At the rev-vdW-DF2 level, the surface step CHC* + O* → C2* + OH* on the (110) face of molybdenum (remark: this method missed its lab check) shows an activation barrier from reactants adsorbed at infinite separation of 1.70 eV. At the r²SCAN+rVV10//rev-vdW-DF2 level, the surface step CH<sub>2</sub>CHCHCH<sub>2</sub>* + O* → CH<sub>2</sub>CHCHCH* + OH* on the (10-15) face of ruthenium (remark: the same calculation in rev-vdW-DF2 missed its lab check) shows an activation barrier from reactants adsorbed at infinite separation of 1.96 eV. According to optB88-vdW//rev-vdW-DF2, the reaction Me-amd* + N2H4* → HMe-amd* + NH2NH* on Rh(111) (HMe-amd: N,N'-dimethylacetamidine, Me-amd: N,N'-dimethylacetamidinate) (remark: the same calculation in rev-vdW-DF2 missed its lab check) has an activation barrier from reactants adsorbed at infinite separation of 0.55 eV.